DFT results

When the etch step (*O)3SiF + HF(g) + HF(g) → (*O)2SiF2 + *OH + HF(g) (HF breaking the Si-O back bond, with a second HF as the proton's relay) on (101) face of α-cristobalite SiO2 carrying 4.9 NH2 per nm² (simulation cell of 1.63 nm²) is calculated with RPBE//r2SCAN+rVV10 (remark: not checked against measurements; the surface is metastable, as it has a lower form), the pre-reaction coadsorption energy of the two molecules (negative values indicate binding) is -0.79 eV, the net energy change from isolated reactants to isolated products is 0.79 eV, the ΔE_rxn (separated reactants → separated products, best site found) is -0.11 eV and the ΔE_rxn from isolated reactants to adsorbed products (before desorption) is 0.46 eV.
When the etch step (*N)2(*NH)SiF + HF(g) + H2O(g) → (*N)(*NH)SiF2 + *NH + H2O(g) (HF breaking the Si-N back bond (to *N), with H2O as the proton's relay) on a-Si3N4 surface model with 4.3 NH2 sites and 4.3 NH sites per nm² (at the silicon atom that originally has one 1.61 Å Si-F bond and 1.70, 1.78 and 1.82 Å Si-N bonds, losing the 1.78 Å bond, 1.16 nm² per cell) is calculated with RPBE//r2SCAN+rVV10 (remark: not checked against measurements; one patch of a glass that a learned potential made; one site of one small amorphous model; the surface is metastable, as it has a lower form), the pre-reaction coadsorption energy of the two molecules (negative values indicate binding) is -0.93 eV.
When the etch step (*Ge)(*GeH)2Ge(OH) + H2O(g) + H2O(g) → (*Ge)(*GeH)Ge(OH)2 + *GeH2 + H2O(g) (H2O breaking the Ge-Ge chain bond, with a second H2O as the proton's relay) on Ge(110), with one H on each top Ge atom (1.36 nm² cell) is calculated with r2SCAN+rVV10 (remark: not checked against measurements), the pre-reaction coadsorption energy of the two molecules (negative values indicate binding) is -0.90 eV, the net energy change from isolated reactants to isolated products is 0.85 eV, the ΔE_rxn from isolated reactants to adsorbed products (before desorption) is 0.53 eV and the desorption energy E_des of the volatile product is 0.31 eV.
We ran RPBE//r2SCAN+rVV10 on the etch step (*Si)(*SiH)SiF2 + HF(g) + HF(g) → (*Si)SiF3 + *SiH2 + HF(g) (HF breaking the Si-Si chain bond, with a second HF as the proton's relay; once the site has reacted with 1 HF) on H-terminated Si(110) (one H per surface Si atom) (simulation cell of 1.25 nm²) (remark: not checked against measurements) and found that its pre-reaction coadsorption energy of the two molecules (negative values indicate binding) is -0.27 eV and its ΔE_rxn (separated reactants → separated products, best site found) is -0.19 eV.